1. TaNbN$_2$ in Cm, Sb$_{Nb}$ defect (site 1 of 2), 1 out of 6: PBE average DOS within approximately ±0.4 eV of the Fermi level 0.096 states/eV per atom
2. Tl$_3$AsSe$_2$S in Cm, (010) slab, 4.8 Å thick film: HSE06@PBE calculated smallest direct gap 2.654 eV
3. CoNiAl2 in P4/mmm, (110) surface, 6.1 Å film: PBE surface formation energy 1.78 J/m²
4. TaGeSi in P3$_2$12, (0001) slab, 6.7 Å thick film: PBEsol average DOS within approximately ±0.2 eV of the Fermi level 0.746 states/eV per atom
5. HfNbZr$_2$O$_8$ in Fmm2, neutral Nb$_{Zr}$ defect, 24-site supercell: PBEsol average outward movement of the atoms coordinating the defect site -0.079 Å, greatest distance moved by any host atom 0.370 Å
6. Co$_3$NiSi$_8$ in P-1: r2SCAN average DOS within approximately ±0.4 eV of the Fermi level 0.246 states/eV per atom
7. LiAc$_4$HgGe$_2$ in R-3m, Zn$_{Hg}$ defect, 1 out of 4: PBEsol average DOS within approximately ±0.4 eV of the Fermi level 0.829 states/eV per atom
8. ScInN$_2$ in C2/m, (100) slab, 6.9 Å thick film: MACE-MPA-0 (machine-learned potential) surface formation energy 0.85 J/m²
9. 4H-Ag in P63/mmc, (0001) surface, 16.9 Å film: PBEsol E$_{vac}$ − E$_F$ 4.55 eV; vs experiment: Ag (Fm-3m): work function = 4.52 eV
10. Mg2Cd2S2TeSe in Pm: PBEsol electron effective mass 0.17 m0
11. GaAlGeO5 in Pc: PBE bulk modulus B$_0$ 113 GPa
12. GaAlNAs in P3m1, (11-20) slab, 5.3 Å thick film: LDA (remark: doubtful: it includes the strain energy of another functional's geometry) surface formation energy 0.63 J/m²